Within r2SCAN, BaSr3Al8 (R3m, rhombohedral) is found to have a nearest neighbours (Al–Al) of 2.91 Å, a nearest neighbours (Sr–Al) of 3.42 Å and a nearest neighbours (Ba–Al) of 3.45 Å.